[r2SCAN on r2SCAN+rVV10 geometries] bare Al(111), C atom (bonded to 3 H and N; one of 8 alike) of intact adsorbed Hf(NMe2)4, coverage 0.91 per nm²: Bader atomic charge q(C) in the electronic ground state = 0.31 e, range (max − min) of C 1s shifts over like atoms in the initial-state approximation = 0.31 eV
[r2SCAN] amorphous In-Zn-O with In:Zn = 1:2, In atom (bonded to 5 O at 2.11 to 2.19 Å), defect-free, melt-quenched sample 1 (remark: such values missed their lab check, which had only other elements; a learned potential made the glass): nuclear quadrupole interaction constant C_Q(¹¹⁵In) = 211 MHz, ηQ = 0.49
[rev-vdW-DF2] *W(CH2)(CH3)5 → *W(CH3)5 + *CH2 on the Si-terminated (112) facet of tetragonal-phase WSi2 (remark: this method missed its lab check; the surface itself rearranges; the barrier may be far too high, as the path may not begin at the reactant's lowest pose; no saddle, as the path falls straight to the products): barrier along the proposed path, relative to the adsorbed reactant = 0.32 eV
[PBEsol ΔSCF on r2SCAN+rVV10 geometries] clean Rh(111), O atom (in O3Ru; bonded to Ru) of reacted RuO4 (split into O3Ru (on Rh) and O (on Rh)), surface coverage 1.01 nm⁻² (remark: its lab check passed, but had no case like this; other products may be lower): O 1s XPS peak position on a Fermi-referenced binding-energy scale calibrated with one measured line = 529.51 eV
[r2SCAN] amorphous InGaZnO4 (cooled at 270 K/ps), O atom (bonded to 3 Ga and 1 Zn; to 3 Ga without the defect; 2.63 Å from the defect) at interstitial H (charge -1; as H on metal; nearest metals Ga at 1.7 Å, In at 2.3 Å, Ga at 2.5 Å, Ga at 2.6 Å and Zn at 3.1 Å) (remark: such values missed their lab check; a learned potential made the glass; usually not the lowest form at this charge): electric quadrupole coupling constant C_Q of the O-17 nucleus = 4.47 MHz, ηQ = 0.09
[transition-state theory on HSE06-D3(BJ)//r2SCAN+rVV10] α-cristobalite SiO2(101) with 4.9 single silanols per nm², reaction O-Zr(C5H5)(NMe2)2* + H → O-Zr(C5H5)(NMe2)* + HNMe2 (ligand's removal by a hydrogen atom; following O-H* + ZrCp(NMe2)3 → O-Zr(C5H5)(NMe2)2* + HNMe2; the grafted Zr is bonded to one O of the surface), 1.63 nm² cell (remark: not checked against measurements; the surface has already gained unpaired spins): log₁₀ of the first-order rate constant for reaction from the adsorbed state, in s⁻¹, at 100 °C = 11.7, log₁₀ of the first-order rate constant for reaction from the adsorbed state, in s⁻¹, at 200 °C = 12.0
[r2SCAN+rVV10] regular Si-N bond near the interface of nitrided SiO2 on the polar faces of 4H-SiC, 0.3 Å into the amorphous SiO2 from interface 1, the Si face, (0001), of 4H-SiC against nitrided SiO2, total charge 0, reaction: Si-N + H2 → Si-H + H-N (remark: one path at one site in one model; not checked against measurements): total-energy change from initial to final state = 0.77 eV
[RPBE] Cu at the Mo/β-Si3N4 coincidence phase boundary, (110) plane of Mo against (0001) plane of β-Si3N4, solute coverage 1 atom per 1.05 nm², 15:2 coincidence cell, 19.5° rotation, Si3N4 strained 3.6% and 1.5% (remark: not checked against measurements; an idealized interface, with no sites tried inside the Si3N4): min E_seg vs. substitutional solute in bulk Mo (E_seg < 0: segregation favored) = -1.13 eV
[scalar-relativistic PBE0] free pair of neutral hafnium and platinum atoms, different orbitals for different spins, lowest state found (remark: unlike r2SCAN's): number of excess majority-spin electrons at a distance of 0.45 Å = 0.00
[HSE06] monoclinic hafnium(IV) oxide (space group P21/c), W interstitial (W(i)), charge -1, spin 1/2, about C1 symmetry, nucleus: W with 5 O at 2.11 to 2.28 Å and 2 Hf at 2.55 to 2.58 Å, part of the defect and with the most spin (remark: transition-metal guests' couplings missed their lab check; much of the isotropic part may be the PAW potential's error; the PAW potential made test molecules' isotropic parts too large; the orbital term is left out, and may be large; the isotropic part lacks core polarization; in a test radical the isotropic part was over 25% off the all-electron value): ¹⁸³W isotropic hyperfine coupling constant = -34.8 MHz
[r2SCAN] In-Ga-Zn oxide (amorphous, 4:2:3 metal atomic ratio), O atom (bonded to 3 In; 2.13 Å from the defect) at interstitial H (charge -1; as a hydroxyl; nearest metals In at 2.6 Å, In at 2.7 Å, In at 3.0 Å, Zn at 3.0 Å and In at 3.2 Å) (remark: such values missed their lab check; a learned potential made the glass; metals trap two of the electrons, and in HSE06 such forms are almost never as stable as charge +1): electric quadrupole coupling constant C_Q of the O-17 nucleus = 4.31 MHz, ηQ = 0.32
[r2SCAN+rVV10] Cl substituting for Sc at the coincidence interface of Al3Sc(111) with two sheets of graphene, 1 solute per 0.87 nm², 3:16 surface-cell coincidence, twist 30°, graphene strain 1.8% and 1.8% (remark: not checked against measurements; an idealized interface, with no sites tried inside the graphene): free-surface segregation energy from a substitutional site in bulk Al3Sc (negative if bound), solute on the Al3Sc fracture surface = -3.23 eV
[r2SCAN-D4/SMD//B3LYP-D4] water attack on the SiN_x model cluster Si(NH2)2(OH)-NHSiH3 in the aqueous phase with rupture of the Si–N bond, 3 additional explicit water molecules, pure water, associative mechanism (remark: this method missed its lab check; in ωB97M-V/SMD it lies below a neighboring minimum, so is no barrier from that side): G(TS2, 2 H transfers) − G(separated reactants) at 25 °C = 38.6 kJ/mol, free energy of the H-transfer transition state TS4 relative to the isolated reactants at 25 °C = 9.9 kJ/mol
[r2SCAN] iridium (space group Fm-3m), relaxed [111] tensile loading at a fixed hydrostatic pressure of −2 GPa, stress and strain measured from equilibrium at that pressure (remark: not checked against measurements; in r2SCAN an instability sets in before the peak): ideal tensile strength (first maximum of the true stress) = 48.6 GPa, nominal tensile strain at the stress maximum = 17.5 %
[r2SCAN on r2SCAN+rVV10 geometries] clean Co(0001), W atom (in C5O5W; bonded to 5 C, and to 3 Co of the surface) of reacted W(CO)6 (split into C5O5W (on Co) and CO (on Co)), surface coverage 1.19 nm⁻² (remark: other products may be lower): Bader atomic charge q(W) in the electronic ground state = 1.36 e, atoms-in-molecules (AIM) charge on W with the core vacancy present and its charge counted = 0.98 e, Bader electrons gained by the adsorbate upon core-hole creation (overestimates the charge transfer) = 1.04
[r2SCAN + T-matrix and Boltzmann transport] indium monophosphide, As atom occupying a P lattice site (As(P)), neutral charge state, defect density 1×10²⁰ cm⁻³ (remark: this method missed its lab check): decrease in the lattice contribution to the thermal conductivity at 300 K = 34 %, 300 K thermal resistivity rise due to defects = 8.1 m K/kW
[LAK on r2SCAN geometries] amorphous Ga-Zn oxide (Ga:Zn = 1:5), Ga atom (neighbours O at 1.85, 1.86 and 1.88 Å; nearest metal Zn at 2.89 Å; 1.75 Å from the defect) with the most spin in its sphere at an O vacancy holding one H (charge 0; as H on metal; the missing O was bonded to 1 Ga and 3 Zn; nearest metals Ga at 1.7 Å, Zn at 2.1 Å, Zn at 2.1 Å, Zn at 2.5 Å and Ga at 3.2 Å) (remark: not checked against measurements; a learned potential made the glass; the isotropic part lacks core polarization; this form is never the stable one in HSE06): Ga-69 isotropic HFCC = 2250 MHz, ⁶⁹Ga hyperfine tensor eigenvalue closest to zero = 2172 MHz, principal ⁶⁹Ga HFCC (middle in magnitude) = 2173 MHz, largest-magnitude principal value of the ⁶⁹Ga hyperfine tensor = 2405 MHz
[r2SCAN+rVV10] a free-standing (110) film of 4 cation layers cut from rutile (P42/mnm) GeO2, 2×1 cell, with 2 × (O replaced by 2 F) on each face per 36 Å² cell (remark: not checked against measurements): average bond length d_avg in cation layer 1 from the surface (mean of both sides of the slab) = 1.870 Å, average bond length d_avg in cation layer 2 from the surface (mean of both sides of the slab) = 1.887 Å
[HISS] F occupying the oxygen site in amorphous 1:1:2 In-Ga-Zn oxide, where the removed O had bonds to Zn (1.98 and 2.13 Å) and In (2.11 and 2.21 Å) (remark: a learned potential made the glass; not checked against measurements; one site in one model): (+/−) transition level below the conduction band = -0.96 eV
[rev-vdW-DF2] otherwise hydrogen-terminated Si(110) surface, band of the rock of SiH3 bonded to Si (mixed with the rock of SiH2 bonded to two Si; 2 modes per cell) at the reacting site before the step Si2H5* → SiH* + SiH4(g) (at two bonded surface atoms (Si-Si2H5 and Si-H)), simulation cell of 1.3 nm² (remark: not checked against measurements): surface-normal component of the infrared intensity per cell = 15 km/mol
[RPBE//rev-vdW-DF2] reaction Mo(acac)* + O* → Mo(CH3C(O)CHC(CH2)O)* + OH* on Mo(321), acac: acetylacetonate (remark: this method puts whole depositions too far uphill): surface reaction energy ΔE, each adsorbate in its own cell = 0.09 eV
[HSE06 on r2SCAN geometries] In-Ga-Zn oxide (amorphous, 3:1:1 metal atomic ratio), In atom (with a share of the trapped electrons; neighbours O at 2.19, 2.20, 2.23 and 2.24 Å; nearest metal In at 2.99 Å; 1.92 Å from the defect) at an O vacancy holding one H (charge -1; as H on metal; the missing O was bonded to 3 In; nearest metals In at 1.8 Å, In at 1.9 Å, In at 2.1 Å, Ga at 3.5 Å and In at 3.7 Å) (remark: such values missed their lab check, which had only other elements; a learned potential made the glass; it may ionize in a larger cell; metals trap two of the electrons, and in HSE06 such forms are almost never as stable as charge +1): nuclear quadrupole interaction constant C_Q(¹¹⁵In) = 343 MHz, ηQ = 0.71
[LAK] LaGa6 (space group P4/nbm), r2SCAN structure: mean Fermi velocity vF = 9.69 ×10⁵ m/s
[RPBE on r2SCAN+rVV10 geometries] single Al atom on freestanding monolayer 1H-MoS2 with a top-and-bottom S pair both substituted by O (remark: not checked against measurements): barrier to cross the sheet from its landing position = 3.76 eV
[RPBE] carbon interstitial at the coincident-site interface joining IrAl(110) to the Ta-terminated WC-type TaN(0001) face, solute coverage 1 atom per 1.14 nm², 9:16 coincidence cell, 5.9° rotation, TaN strained -0.4% and -4.2% (remark: the same calculation in r2SCAN missed its lab check; an idealized interface, with no sites tried inside the TaN; the conductor would break within itself first): Rice-Wang change in work of separation per solute atom, solute on the IrAl fracture surface (negative if embrittling) = 0.67 eV
[one-shot HSE06 on r2SCAN+rVV10 orbitals and geometries] free-standing (101) slab of polar orthorhombic (Pca21) Hf0.5Zr0.5O2 with 12 cation layers, polar axis [001], Hf planes alternating with Zr planes, adsorbed F⁻ (positive face) and F on O sites (negative face), each at a coverage of 1 per 37 Å² (remark: not checked against measurements; the k-mesh can miss a band edge): ionization potential E_vac − E_VBM at the positively polarized surface = 7.66 eV, IP on the negative side of the polarization = 7.95 eV, EA (positive polar face) = 2.54 eV, EA of the negatively polarized surface = 2.83 eV, calculated VBM–CBM gap (counting any surface states) = 5.12 eV
[HSE06 on r2SCAN+rVV10 geometries] 180° DW on (10-10) in wurtzite-type Zn0.917Cd0.083O, IDB* (zigzag) domain wall, one random supercell of 216 sites, no configurational averaging (remark: not checked against measurements): DW energy = 129 mJ/m², mean barrier for sideways motion of the flat domain wall by one step = 241 mJ/m²
[HSE06] sapphire (aluminum(III) oxide), Sb atom occupying an Al lattice site (Sb(Al)), charge +1, spin 1/2, about C3 symmetry, nucleus: Sb with 6 O at 2.03 to 2.11 Å, part of the defect and with the most spin (remark: this charge is never the stable one): CQ(¹²¹Sb) = 2.99 MHz, quadrupolar asymmetry parameter ηQ = 0.00, spin density integrated over the atom's Voronoi cell = 0.337 electrons, s-orbital spin population in the atom's PAW sphere = 0.373 electrons, PAW-sphere p spin population of the atom = 0.005 electrons, d contribution to the site's PAW-sphere spin magnetisation = -0.003 electrons
[transition-state theory on optB88-vdW//r2SCAN+rVV10] clean W(110), triisobutylaluminium adsorbed, supercell area of 1.48 nm² (remark: not checked against measurements): Arrhenius activation energy of molecular desorption at 250 °C = 2.60 eV, log10 of the rate coefficient for molecular desorption in s⁻¹ at 150 °C = -9.8, log10 of the rate coefficient for molecular desorption in s⁻¹ at 250 °C = -3.8, log10 of the rate coefficient for molecular desorption in s⁻¹ at 350 °C = 0.2, log10 of the rate coefficient for molecular desorption in s⁻¹ at 450 °C = 3.0
[ωB97M-V//ωB97X-D3(BJ)] the gas-phase dissociation AuI⁺ → Au⁺ + I (remark: not checked against measurements; includes a large, rough spin-orbit shift): reaction energy for dissociation at 0 K = 2.23 eV
[LAK + Boltzmann transport] D513 Ni2Al3(11-20) under a thin melt-quenched Al2O3 layer, film areal density 52×10¹⁴ cm⁻², averaged over 2 structural models, A = 135 Å² (remark: the same calculation in r2SCAN missed its lab check on pure metals; a learned potential made the layer): non-specularity 1 − p of electron scattering (0 if specular) = 0.728, Δρ·d per surface, thick-film limit, averaged over current directions = 23.01 μΩ cm nm, resistivity size-effect coefficient per surface, Δρ × t, thick-film limit, transport along [0001] = 26.86 μΩ cm nm, resistivity size-effect coefficient per surface, Δρ × t, thick-film limit, transport along [1-100] = 19.17 μΩ cm nm
[rev-vdW-DF2] Ta(cyclo[CCHCHCHCH])(CO)4 adsorbed on Al-terminated Al3Ta(110) (remark: this method missed its lab check): formation energy relative to Ta(s), CH4(g), H2O(g) and H2(g) = 11.81 eV